Simulation summary

Re(0001) (clean surface), ordered monolayer of the carboxylic acid C5H10O2 (R-COOH → RCOO* + ½ H2, R = butyl), 3.81 molecules per nm², 1 per cell by r²SCAN+rVV10 on rev-vdW-DF2 geometries (remark: not checked against measurements) -> per-molecule reaction energy ΔEr (from the uncoated surface and gaseous reactant, ΔEr < 0 favorable) -1.91 eV, WF of the uncoated surface 5.18 eV
reaction RuCp2* → Ru(cyclo[CCHCHCHCH])(Cp)* + H* on Ru(10-15) precovered with 8.9 NH per nm², 1.69 nm² cell by harmonic transition-state theory on RPBE//rev-vdW-DF2 (remark: may be too fast, as any rise to the separated fragments isn't counted; the reactant is unbound in this method, so this means little) -> 200 °C forward rate constant, log10(k/s⁻¹) 4.1, 300 °C forward rate constant, log10(k/s⁻¹) 5.6, 400 °C forward rate constant, log10(k/s⁻¹) 6.6
GaN (gallium nitride), Au_Ga defect, charge -1, spin 1/2, about C3v symmetry, nucleus: N with 3 Ga at 1.88 to 1.90 Å and 1 Au at 2.22 Å, 2.22 Å from the atom with the most spin, mean of 3 alike by DD-PBE0 on HSE06 geometries -> ¹⁴N Fermi contact hyperfine constant 3.05 MHz, ¹⁴N dipolar HFCC A_dip (A∥ = A_iso + 2A_dip) 3.17 MHz, e²Qq/h (¹⁴N) 0.59 MHz, Voronoi atomic spin population ρ 0.059 electrons
Fe substituting for In, with H added, near the a-HfO2/a-In2O3 interface, 3.0 Å into the amorphous In2O3 from interface 1 by HISS (remark: one site in one model; a metastable level in HSE06; the glass itself may hold the carrier; includes a wider rearrangement of the stack; involves a charge at which the stack's own anions bond to each other; not checked against measurements) -> +3/+2 trap level above the valence band edge of amorphous In2O3 2.40 eV
germanium (100) surface (2×1) whose dimers each carry one hydrogen atom and one OH group, with all the groups on the same side of the row, F atom (bonded to Ge of the surface; one of 2 alike) of reacted F2 (split into 2 × F (on Ge)), coverage 0.78 per nm² by r²SCAN on r²SCAN+rVV10 geometries (remark: other products may be lower) -> net Bader charge of the fluorine atom in the ground state -0.71 e, Q_Bader of F (final state, incl. core-hole charge) 0.01 e, screening electrons gained by the adsorbate with the core hole (Bader count, which overstates charge transfer) 0.30, spread of the F 1s initial-state shifts across like atoms (highest minus lowest) 0.30 eV
aqueous cleavage of the Si-N bond of Si(OPO(OH)2)(OH)2-NHSiH3 (a cluster model of nitride in phosphoric acid) by water (helped by NH3), 3 further explicit waters, etchant at 1 mol/L, associative path by ωB97M-V/SMD//B3LYP-D4 (remark: this method missed its lab check) -> electronic energy of the entrance-channel complex relative to the separated-reactant asymptote -130.7 kJ/mol, ΔEel(separated reactants → TS1, Si–O formation + H transfer) -79.2 kJ/mol, electronic energy of the adduct intermediate relative to the separated reactants -141.5 kJ/mol, electronic energy of the second transition state (Si–N bond breaking) with respect to the isolated reactants -127.7 kJ/mol, electronic energy of the exit-channel complex relative to the separated-reactant asymptote -155.7 kJ/mol
TiO2 (anatase, 16 f.u.) with Ti partially replaced by 1 Mg and 1 W, lowest arrangement found, stress-free by PBEsol (remark: the same calculation in r2SCAN+rVV10 missed its lab check; these methods wrongly put other TiO2 phases below rutile) -> total energy with respect to the rutile phase -28.6 meV per formula unit
2H-tungsten diselenide in P6_3/mmc, #194, P_Se–O_Se center, 2H polytype, at the measured lattice, charge 0, C1 symmetry by r²SCAN -> interatomic distance d_O–W from the defect O, averaged over 3 adjacent W atoms 2.064 Å, interatomic distance d_P–W from the defect P, averaged over 3 adjacent W atoms 2.412 Å, total magnetic moment (spin contribution) 1 μ_B
CH3 adsorbed on the clean m-ZrO2(-111) surface, coverage 0.75 per nm², intact by HSE06-D3//r²SCAN+rVV10 (remark: not checked against measurements) -> adsorption energy E_ads (negative = exothermic) -0.48 eV
As2Se3 glass, reaction As-Se + H2 → As-H + H-Se of one molecule with one As-Se bond, at one 2.46 Å bond picked as typical, with the attacked As bonded to 3 Se, and the leaving Se to 1 Se and 1 As at an angle of 108° to the bond by transition-state theory on r²SCAN+rVV10 (remark: not checked against measurements; a learned potential made the glass; other bonds change too; may be several orders of magnitude too high; no tunnelling or back reaction) -> log10 of the rate constant in s⁻¹ from the pre-reaction complex at 25 °C -9.1, reaction rate per bond at 25 °C in equilibrium with a gas reservoir at 1 bar (log10 of the value in s⁻¹) -25.0
MgO in Fm-3m, Fe on Mg's site, charge -1, spin 3/2, about D2h symmetry, nucleus: O with 5 Mg at 2.01 to 2.09 Å and 1 Fe at 2.22 Å, 2.22 Å from the atom with the most spin, mean of 2 alike by DD-PBE0 on HSE06 geometries -> ¹⁷O hyperfine coupling (Axx + Ayy + Azz)/3 -10.0 MHz, axial component of the ¹⁷O hyperfine tensor, (A∥ − A_iso)/2 -1.38 MHz, quadrupolar coupling constant χ of oxygen-17 0.38 MHz, Voronoi atomic spin population ρ 0.027 electrons
OH-containing amorphous SiO2 (OH/Si molar ratio 1/6, cell composition Si36O75H6), reaction Si-O + HBr → Si-Br + H-O of one molecule with one Si-O bond, at one 1.61 Å bond picked as typical, with the attacked Si bonded to 4 O, and the leaving O to 2 Si at an angle of 156° to the bond by PBE0-D3(BJ) on r²SCAN+rVV10 geometries (remark: the same calculation in r2SCAN+rVV10 missed its lab check on reaction energies; the glass is a bond-switching model) -> energy of reaction from the separated gas molecule and glass, negative when energetically favored 1.00 eV
H-terminated 4H-SiC(0001) (one H per surface Si atom), etch step (*C)3Si• + IF5(g) → (*C)3SiF + IF4(g) (the dangling bond taking F from IF5), 0.98 nm² cell by HSE06-D3(BJ)//r²SCAN+rVV10 (remark: this method missed its lab check on barriers; no saddle was found; on the hexagonally stacked one of this polytype's two terraces; semilocal DFT tends to lower or remove radicals' barriers) -> overall reaction barrier, taken as the greatest climb from any state to a later one on the energy profile including desorption 0.38 eV
fully hydrogen-passivated diamond(111) surface, one H on every top C, Cl atom (in Cl3Hf; bonded to Hf; one of 3 alike) of the adsorbed product of the step C-H* + HfCl4 → C-HfCl3* + HCl, coverage 1.14 per nm² by r²SCAN on r²SCAN+rVV10 geometries (remark: the product may have lower forms) -> net Bader charge of the chlorine atom in the ground state -0.59 e, Q_Bader of Cl (final state, incl. core-hole charge) 0.09 e, screening electrons gained by the adsorbate with the core hole (Bader count, which overstates charge transfer) 0.24
β-Si3N4(10-10) with NH2 and NH coverages of 4.5 and 4.5 nm⁻², etch step (*N)3Si(NH2) + HCl(g) → (*N)3SiCl + NH3(g) (HCl replacing NH2), 1.32 nm² cell by HSE06-D3(BJ)//r²SCAN+rVV10 with a CCSD(T) cluster correction (remark: r2SCAN+rVV10 missed its lab check on barriers; a higher saddle may lie on the way; a lower path may exist; the saddle covers only a later part of the step) -> transition-state energy relative to the separated reactants 0.05 eV
SiH3SiHSiH3 adsorbed on Si-terminated tetragonal MoSi2(112) precovered with 3.6 (Cp) per nm², 1.65 nm² cell by rev-vdW-DF2 (remark: this method missed its lab check on clean surfaces; the layer rearranges into a higher form than its reference, and a lower one may exist; the search may have missed a lower arrangement of the layer) -> formation energy referenced to gas-phase SiH4 and H2 0.27 eV